DFT results

When CoNi3Ge2Si2 in Pm, no. 6 ([001], [010] shear strain component = +4.5%) is calculated with PET-MAD-S 1.6 (machine-learned potential), the elastic strain energy is 7.478 meV per atom and the shear stress component is 4.231 GPa.
We ran DFT-LDA on SiCO4 in P21, no. 4 (+2.4% (010) biaxial strain) and found that its elastic strain energy is 6.654 meV per atom and its half-trace of the in-plane stress tensor (compression negative) is 4.377 GPa.
When TaMoO4 in P21/c, no. 14 ([001], [010] shear strain component = +1.12%) is calculated with MACE-MPA-0 (machine-learned potential), the elastic strain energy is 0.470 meV per atom and the shear stress component is 1.180 GPa.
We ran GFN1-xTB (tight binding) on ordered WS0.5Se1.5 in P3m1, no. 156 (+1.5% (0001) biaxial strain) and found that its elastic strain energy is 5.293 meV per atom and its half-trace of the in-plane stress tensor (compression negative) is 3.007 GPa.
When SiS2-type beryllium bromide (ε_[001] = -1.2%, uniaxial) is calculated with DFT-LDA, the elastic strain energy is 0.682 meV per atom and the uniaxial tensile stress (negative in compression) is -0.627 GPa.
We ran r2SCAN meta-GGA on Ba2LaNbO6 in C2/m, no. 12 (+0.75% (010) biaxial strain) and found that its elastic strain energy is 1.144 meV per atom and its half-trace of the in-plane stress tensor (compression negative) is 1.693 GPa.
When alpha-gallium(III) nitride (-0.75% (0001) biaxial strain) is calculated with DFT (PBEsol), the elastic strain energy is 1.822 meV per atom and the half-trace of the in-plane stress tensor (compression negative) is -3.318 GPa.
When 4H-silicon carbide (-1.5% (0001) biaxial strain) is calculated with r2SCAN meta-GGA, the elastic strain energy is 9.510 meV per atom and the half-trace of the in-plane stress tensor (compression negative) is -9.937 GPa.
We ran SevenNet-l3i5 (machine-learned potential) on Pt2Pd4GeSi2 in Amm2, no. 38 (uniaxial [001] strain of +1.6%, laterally clamped) and found that its elastic strain energy is 2.274 meV per atom and its uniaxial tensile stress (negative in compression) is 2.945 GPa.
We ran r2SCAN meta-GGA on a free-standing 2D crystal of ScTeCl (in-plane uniaxial ε = +3.6%, ⊥ shortest lattice translation, other dimensions kept constant) and found that its elastic strain energy is 1.448 meV per atom and its uniaxial stress (tension positive) is 0.273 N/m.
When BaSrGa8 in C2/m (-1% uniaxial strain along [100]) is calculated with PET-MAD-S 1.6 (machine-learned potential), the elastic strain energy is 0.575 meV per atom and the uniaxial tensile stress (negative in compression) is -0.866 GPa.
When Sr2HfTiO6 in Pmm2 (-1.5% biaxial strain in the (010) plane) is calculated with DFT (PBEsol), the elastic strain energy is 6.427 meV per atom and the half-trace of the in-plane stress tensor (compression negative) is -5.253 GPa.
When ordered Zn2Ge0.5Si0.5O4 in I-4, no. 82 (uniaxial [001] strain of +1.5%, laterally clamped) is calculated with SevenNet-l3i5+D3(BJ) (machine-learned potential), the elastic strain energy is 1.400 meV per atom and the uniaxial tensile stress (negative in compression) is 2.481 GPa.
We ran SevenNet-0 (machine-learned potential) on TaReS2Te2 in Imm2, no. 44 (+3% (010) biaxial strain) (remark: doubtful: it relaxed to a cell whose proportions differ from the given one's by over 8%) and found that its elastic strain energy is 5.829 meV per atom and its half-trace of the in-plane stress tensor (compression negative) is 1.321 GPa.
We ran MACE-MPA-0 (machine-learned potential) on Ru5Co in P-3m1 (+3% biaxial strain in the (0001) plane, other dimensions held) and found that its elastic strain energy is 53.64 meV per atom and its half-trace of the in-plane stress tensor (compression negative) is 19.49 GPa.
When MnNiP in P-62m (-1.5% biaxial strain in the (0001) plane) is calculated with SevenNet-l3i5 (machine-learned potential), the elastic strain energy is 4.686 meV per atom and the half-trace of the in-plane stress tensor (compression negative) is -4.515 GPa.